First-principles data

When Fe replacing Zr in rocksalt zirconium nitride (substituted fraction x = 1/16) is calculated with DFT (PBEsol), the density of states within about 0.4 eV of the Fermi level is 0.340 states/eV per atom, the spin polarisation near the Fermi level is -3.73 %, the net spin moment of the cell is 3.536 μB and the largest spin moment on one atom is 3.133 μB.
When Cl replacing S in titanium monosulfide [P6<sub>3</sub>/mmc] (substituted fraction x = 1/18) is calculated with r2SCAN meta-GGA, the density of states within about 0.4 eV of the Fermi level is 0.619 states/eV per atom.
When Ti<sub>2</sub>ZrMoTe<sub>8</sub> [P2/m] is calculated with HISS (remark: not the ground state), the net moment is 0.23 μB per atom.
When Ge substituting for Ga (site 3 of 3) in Ba2MgGa4Al3 [C222] (1 in 12) is calculated with PET-OMat-S (machine-learned potential), the substitution energy is -0.19 eV.
When Ti replacing As in Ag<sub>2</sub>VAsO<sub>6</sub> [P-1] (substituted fraction x = 1/4) is calculated with GAM (remark: doubtful: the cells may be in different spin or electronic states, so their differences needn't come from the stated change), the calculated widest gap near the Fermi level is 1.610 eV and the calculated gap between filled and empty levels is 0.000 eV.
When W replacing Hf (8-fold site) in Hf<sub>5</sub>In<sub>3</sub> [P6<sub>3</sub>/mcm] (substituted fraction x = 1/20) is calculated with MS0, the density of states within about 0.4 eV of the Fermi level is 0.773 states/eV per atom.
We ran DFT (PBEsol) on the (11-20) surface of YbCuSb [P63mc] (8.9 Å film) (remark: 4f levels left out) and found that its calculated smallest direct gap is 0.250 eV.
We ran mBJ on Pb<sub>6</sub>Se<sub>5</sub>S [P-62m] and found that its hole mass (harmonic mean over directions) is 0.129 m_e.
We ran WC on Ca<sub>2</sub>ZnNAs [P2<sub>1</sub>/m] and found that its calculated band gap is 0.77 eV.
When CsLiCl<sub>2</sub>(001) surface [P4/nmm] (9.4 Å thick film) is calculated with HISS (remark: doubtful: it includes the strain energy of another functional's geometry), the surface energy is 0.08 J/m².
We ran DFT (PBEsol) on Hf replacing Ir in CoSb2-type iridium pernitride (substituted fraction x = 1/16) and found that its substitution energy is -2.33 eV.
When CuGa<sub>2</sub>AsSe<sub>2</sub>(100) surface [Cmc2<sub>1</sub>] (11.9 Å thick film) is calculated with SG4, the electron affinity is 3.93 eV.
We ran optPBE-vdW on the (110) surface of Ta3Pt4 [I4/mmm] (4.7 Å film) and found that its work function is 4.78 eV.
We ran DFT-LDA on Pt<sub>4</sub>Cu(110) surface [I4/m] (8.6 Å thick film) and found that its work function is 5.69 eV.
We ran HISS on Zn3Al4Ga [R-3m] and found that its density of states within about 0.4 eV of the Fermi level is 0.262 states/eV per atom.
When a neutral Ba interstitial in BaAlGe [P6<sub>3</sub>/mmc] (48 atoms/cell) is calculated with WC, the density of states within about 0.4 eV of the Fermi level is 0.424 states/eV per atom.
When Ta<sub>7</sub>Mo [R-3m] is calculated with PET-OMat-S (machine-learned potential), the lowest optical phonon at the zone centre (negative if imaginary) is 74.84 cm⁻¹.
When Co<sub>5</sub>Pd<sub>4</sub>Ni [P3m1] is calculated with HSE06 hybrid DFT (remark: doubtful: the cell isn't fully relaxed), the energy of formation is -0.14 eV per atom.
When TiVPtSe<sub>6</sub> [Cm] is calculated with rVV10, the volume is 22.2 Å³ per atom.
When FeCo<sub>4</sub>(101) surface [I4/m] (7.6 Å thick film) is calculated with DFT-LDA, the net moment is 1.95 μB per atom.
We ran optB86b-vdW on PdAu5 [P2/m] and found that its calculated band gap is 0.00 eV.
We ran r2SCAN meta-GGA on ScNi<sub>2</sub>Ge<sub>2</sub>(100) surface [I4/mmm] (7.7 Å thick film) and found that its work function is 4.44 eV.
When TaPtGe [P2<sub>1</sub>/m] is calculated with SOGGA, the density of states within about 0.4 eV of the Fermi level is 0.357 states/eV per atom.
When MgNb<sub>2</sub>C [Cm] is calculated with DFT (PBEsol) (remark: doubtful: it relaxed to a cell whose proportions differ from the given one's by over 8%), the bulk modulus is 130 GPa.
When MgIrP [P2<sub>1</sub>/c] is calculated with PET-MAD-S 1.6 (machine-learned potential), the lowest optical phonon at the zone centre (negative if imaginary) is 91.53 cm⁻¹.
We ran DFT (PBEsol) on Zn replacing Ga in Mn<sub>2</sub>IrGa [P4/mmm] (substituted fraction x = 1/8) (remark: not the ground state) and found that its net spin moment of the cell is 40.78 μB and its largest spin moment on one atom is 2.451 μB.
When Ta<sub>2</sub>WMo<sub>6</sub>(110) surface [C2/m] (8.4 Å thick film) is calculated with HSE06 hybrid DFT, the calculated band gap is 0.00 eV.
We ran HISS on Ti<sub>5</sub>NiGa<sub>4</sub>(110) surface [P4/mmm] (5.9 Å thick film) and found that its work function is 4.27 eV.
When SnPbHgO2Cl2 [Cm] is calculated with r2SCAN meta-GGA, the hole mass (harmonic mean over directions) is 1.212 m_e, the shear modulus (Hill average) is 13.27 GPa, the Young's modulus (Hill average) is 34.33 GPa, the Poisson's ratio (Hill average) is 0.294, the longitudinal speed of sound in a polycrystal is 2.585 km/s and the transverse speed of sound in a polycrystal is 1.397 km/s.
We ran HSE06 hybrid DFT on the neutral In vacancy (site 2 of 4) in In<sub>2</sub>PAs [Cc] (32-atom supercell, elemental reference states) (remark: doubtful: it includes the strain energy of another functional's geometry) and found that its defect formation energy is 5.10 eV.
We ran HSEsol on La<sub>5</sub>Ag<sub>3</sub> [P4/mmm] and found that its density of states within about 0.2 eV of the Fermi level is 0.939 states/eV per atom.
We ran HSE06 hybrid DFT on a (110) film of CdSnSb2 (about 14 Å thick) and found that its ionization potential is 4.88 eV.